Calculated properties

SiO2 (amorphous, 4.1 surface OH per nm²), N atom (in a molecule with no bond to the surface; bonded to 2 C; accepting an H bond from O) of intact adsorbed 1,2,4-triazole, 0.69 nm⁻² coverage; PBEsol ΔSCF on r2SCAN+rVV10 geometries (remark: its lab check passed, but had no case like this; one small patch, and a learned potential made the glass; the surface is metastable, as it has a lower form); core-level N 1s binding energy (from the vacuum level of the adsorbate-free surface, calibrated to one measured line) 405.40 eV
Si(100)-(2×1) with one NH2 and one H coadsorbed on each dimer in a non-alternating arrangement along the row, surface N atom (bonded to 3 H and Si; donating an H bond to Cl, donating an H bond to N; level with the adsorbate-free surface's top heavy atom) beside reacted HCl (split into Cl (with no bond to the surface) and H (on N)), 0.85 nm⁻² coverage; HSE06 ΔSCF on r2SCAN+rVV10 geometries (remark: other products may be lower); core-level N 1s binding energy (from the vacuum level of the adsorbate-free surface, calibrated to one measured line) 404.82 eV
a-Si3N4 surface at coverages of 4.3 nm⁻² for NH2 and 4.3 nm⁻² for NH, N atom (bonded to 2 C and Zr; one of 3 alike) of intact adsorbed Zr(NMe2)4, 0.86 nm⁻² coverage; HSE06 ΔSCF on r2SCAN+rVV10 geometries (remark: its lab check passed, but had no case like this; one small patch, and a learned potential made the glass; the surface is metastable, as it has a lower form; partly dissociated, with a bond stretched by over 18%; a bond of the surface opens); core-level N 1s binding energy (from the vacuum level of the adsorbate-free surface, calibrated to one measured line) 402.24 eV; core-level N 1s binding-energy shift (relative to the substrate's own line) 1.17 eV
gaseous pentakis(dimethylamido)niobium (Nb(NMe2)5), N atom (bonded to 2 C and Nb; N-C 1.45 Å, N-Nb 1.99 Å), isolated molecule; HSE06 ΔSCF on r2SCAN+rVV10 geometries (remark: its lab check passed, but lacked some of these elements); core-level N 1s binding energy (from the vacuum level, calibrated to one measured line) 403.21 eV; core-level N 1s binding-energy shift (relative to N bonded to 3 H in gaseous NH3) -2.31 eV
adsorbate-free Co (0001) facet, N atom (in N2; bonded to N) of reacted N2O (split into N2 (on Co) and O (on Co)), 1.19 nm⁻² coverage; r2SCAN ΔSCF on r2SCAN+rVV10 geometries (remark: other products may be lower); core-level N 1s binding energy (from the Fermi level, calibrated to one measured line) 398.91 eV
adsorbate-free W (110) facet, N atom (bonded to 2 C and Hf) of intact adsorbed Hf(NMe2)4, 0.88 nm⁻² coverage; RPBE ΔSCF on r2SCAN+rVV10 geometries (remark: its lab check passed, but had no case like this; at best metastable, as a reacted form is lower; the hole is probably overscreened in this small cell; a charge-transfer final state, so the main line may lie higher); core-level N 1s binding energy (from the Fermi level, calibrated to one measured line) 398.22 eV
pristine TiN(100), N atom (bonded to 2 C and Ta, and to Ti of the surface; one of 3 alike) of intact adsorbed Ta(NMe2)5, 0.86 nm⁻² coverage; PBEsol ΔSCF on r2SCAN+rVV10 geometries (remark: its lab check passed, but had no case like this); core-level N 1s binding energy (from the Fermi level, calibrated to one measured line) 398.98 eV; core-level N 1s binding-energy shift (relative to the substrate's own line) 1.55 eV
pristine RuAl(110), N atom (bonded to H and 2 C, and to Ru of the surface) of intact adsorbed HNEt2, 1.00 nm⁻² coverage; PBEsol ΔSCF on r2SCAN+rVV10 geometries (remark: its lab check passed, but had no case like this); core-level N 1s binding energy (from the Fermi level, calibrated to one measured line) 400.14 eV
clean (-111) face of HfO2 in the monoclinic phase, N atom (bonded to 2 C and Hf, and to Hf of the surface; N-C 1.47 Å, N-Hf 2.28 Å, N-surface Hf 2.29 Å) of intact adsorbed HfCp(NMe2)3, 0.76 nm⁻² coverage; HSE06 ΔSCF on r2SCAN+rVV10 geometries (remark: its lab check passed, but had no case like this); core-level N 1s binding energy (from the vacuum level of the adsorbate-free surface, calibrated to one measured line) 403.00 eV
adsorbate-free Ir (111) facet, N atom (bonded to N and O) of intact adsorbed N2O, 0.98 nm⁻² coverage; PBEsol ΔSCF on r2SCAN+rVV10 geometries (remark: at best metastable, as a reacted form is lower); core-level N 1s binding energy (from the Fermi level, calibrated to one measured line) 399.40 eV
hydroxylated α-Al2O3(0001) (15.3 bridging OH/nm²), N atom (in NH2; bonded to 2 H, and to O of the surface; accepting an H bond from O) of reacted NH (turned into NH2 (with H from the slab, on O)), 0.73 nm⁻² coverage; PBEsol ΔSCF on r2SCAN+rVV10 geometries (remark: other products may be lower); core-level N 1s binding energy (from the vacuum level of the adsorbate-free surface, calibrated to one measured line) 404.49 eV
pristine AlN(10-10), surface N atom (bonded to 3 Al, and to Mo of the adsorbate; 0.1 Å above the adsorbate-free surface's top heavy atom) beside reacted MoO2Cl2 (split into ClMoO2 (on Al and N) and Cl (on Al)), 1.08 nm⁻² coverage; HSE06 ΔSCF on r2SCAN+rVV10 geometries (remark: its lab check passed, but had no case like this; other products may be lower); core-level N 1s binding energy (from the vacuum level of the adsorbate-free surface, calibrated to one measured line) 401.15 eV; core-level N 1s binding-energy shift (relative to the substrate's own line) 0.03 eV
adsorbate-free Ru (0001) facet, N atom (bonded to 2 C and Mo) of intact adsorbed Mo(NMe2)4, 0.99 nm⁻² coverage; PBEsol ΔSCF on r2SCAN+rVV10 geometries (remark: its lab check passed, but had no case like this; the hole is probably overscreened in this small cell; a charge-transfer final state, so the main line may lie higher); core-level N 1s binding energy (from the Fermi level, calibrated to one measured line) 397.95 eV
bare Mo(110), N atom (bonded to N, and to 3 Mo of the surface; one of 2 alike) of intact adsorbed N2, coverage 0.89 per nm²; RPBE ΔSCF on r2SCAN+rVV10 geometries; core-level N 1s binding energy (from the Fermi level, calibrated to one measured line) 398.41 eV